Computed values

| Crystal | Case | Method | Mo–Cl Wiberg bond index | Lowest Mo–OH2 Wiberg bond index | Largest Wiberg index between molybdenum and any aqua ligand |
|---|---|---|---|---|---|
| [MoCl(H2O)5]2+ (solvent: water) | octahedral, S = 3/2 | ωB97M-V/SMD//B3LYP-D4 with no outer waters | 0.69 | 0.31 | 0.36 |